Simulation summary

r2SCAN+rVV10 predicts that the reaction O-H* + AlEt3 → O-AlEt2* + C2H6 (first ligand exchange) on (0001)-oriented α-Al2O3 with a hydroxylated surface, 15.3 bridge-bonded OH per nm² (surface supercell of 1.37 nm²) has a q_Bader of the reacting Al atom at the TS of 2.43 e and a q_Bader of the reacting C atom at the TS of -0.63 e.